Calculations on monoclinic mercury zinc selenide (HgZnSe₂) in #8 with HSE06 hybrid DFT (remark: doubtful: it includes the strain energy of another functional's geometry) yield an energy difference ΔE with respect to the Cm arrangement having 58% dissimilar-atom pairs of 16.25 meV/atom.

With GFN1-xTB (tight binding), we obtain for Ga2Al2BAs5 in Cm (Cm order with 53% unlike pairs) (remark: doubtful: it includes the strain energy of another functional's geometry) an energy difference ΔE with respect to the Cm arrangement having 58% dissimilar-atom pairs of 2.806 meV/atom.

Calculations on trigonal Nb₄Se₃S₅ in #156 with r2SCAN meta-GGA (remark: doubtful: it includes the strain energy of another functional's geometry) yield an energy difference ΔE with respect to the Cm arrangement having 58% dissimilar-atom pairs of 1.963 meV/atom.